Simulation summary

r²SCAN on r²SCAN+rVV10 geometries gives an unsupported (010) nanosheet comprising 6 cationic layers of orthorhombic Pca21-Hf$_{0.5}$Zr$_{0.5}$O$_{2}$ (polar c axis, layer-by-layer Hf/Zr ordering, 2 adsorbed H$_{2}$O per face per 27 Å² surface unit cell) (remark: not checked against measurements) an energy relative to the bulk monoclinic (P21/c) phase and free H2O at 0 K of 6.9 meV per cation.
PBEsol on r²SCAN+rVV10 geometries predicts that a free-standing HfO$_{2}$ slab (parent phase: non-polar orthorhombic Pbcn, orientation: (010), cation layers: 6) (orientation given for a 4.9 × 5.7 × 5.2 Å bulk cell, each surface carrying 1 adsorbed H$_{2}$O per 25 Å²) (remark: not checked against measurements; it may have no barrier to the lower form; only metastable) has an energy relative to the bulk monoclinic (P21/c) phase and free H2O at 0 K of 272.9 meV per cation.